- Co3Al2B2 [#65], (010) surface plane: DFT (r2SCAN) E_surf 1.94 J m⁻²
- Sc3VO6 [R-3]: r2SCAN+DMFT at 600 K share of a single magnetic ion species in the poorer gap edge's states by dynamical mean field theory (DMFT) 84 %
- Gd3CuO6 [#2]: DFT (r2SCAN) total magnetic moment per atom 0.00 μB per atom
- NiPtF6 [R-3]: r2SCAN+U shear modulus of elasticity 31 GPa, elastic modulus 78 GPa
- ordered Mg0.5Cd0.5S [#115]: AFQMC on the volume (against r2SCAN+rVV10) relative AFQMC correction to the equilibrium volume -0.3 %
- Co2Al3 [I4/mmm]: r2SCAN, from the Fermi surface average Drude plasma frequency 3.71 eV
- LiMgH3 [#161]: DFT (r2SCAN) mass per unit volume 1.22 g/cc, energy relative to competing phases 9 meV/atom, cohesive energy 2.40 eV per atom
- zinc-blende boron phosphide [#216]: r2SCAN+U+rVV10 mass per unit volume 2.98 g/cc, energy relative to competing phases -305 meV/atom; vs measured: density = 2.97 g/cm³ (cubic)